Simulation summary

| Compound | Case | Theory | Remark | Result |
|---|---|---|---|---|
| amorphous HfO2 surface with 6.7 F atoms per nm² | reaction [C4H9S]* + Ru(tmm)(CO)3 → [C4H9S]Ru(tmm)(CO)2* + CO (Ru(tmm)(CO)3 = tricarbonyl(trimethylenemethane)ruthenium) at a full inhibitor layer of butanethiol (bound by BuSH + F* → C4H9S* + HF; 4.2 per nm²), 1.19 nm² cell, gas at 10 Pa | transition-state theory on ωB97M-V//r2SCAN+rVV10 | not checked against measurements; an unconfirmed saddle; one patch of a glass that a learned potential made; the slab has a lower form; with estimated vibrations | Arrhenius activation energy of the surface reaction starting from the adsorbed state at 250 °C 2.11 eV; log10[k(250 °C)/s⁻¹] for the adsorbed precursor state reacting -7.7; log10 of the rate constant of the reverse reaction in s⁻¹ at 250 °C 8.2; log10 γ (γ = reaction probability per collision) at 250 °C -19.0 |
| methylated amorphous SiO2 with 2.8 Si-CH3/nm² and 1.4 OH/nm² (model of SiOCH) | reaction Ru(tmm)(CO)3 → Ru(tmm)(CO)2* + CO (Ru(tmm)(CO)3 = tricarbonyl(trimethylenemethane)ruthenium) at a full inhibitor layer of (tert-butyl)(dimethylamino)dimethylsilane (bound by SiMe2(tBu)(NMe2) + H* → SiC6H15* + C2H7N; 0.7 per nm²), 1.45 nm² cell, gas at 10 Pa | transition-state theory on optB88-vdW//r2SCAN+rVV10 | not checked against measurements; a spectator ligand has slipped on or left its metal; from a constrained structure, not a true saddle; one patch of a glass that a learned potential made; the constraint may raise the top; the slab may have a lower form; the true top may be higher; with estimated vibrations | Arrhenius activation energy of the surface reaction starting from the adsorbed state at 250 °C 2.21 eV; log10[k(250 °C)/s⁻¹] for the adsorbed precursor state reacting -8.2; log10 γ (γ = reaction probability per collision) at 250 °C -19.4 |